Simulation summary

Crystal & Space group & System & Theory & Electron effective mass [m_e] \\
\hline
Mg3Cd3S4Se2 & P3m1, No. 156 & on the lattice of Mg3Zn3S4Se2 & GGA-PBEsol & 0.19 \\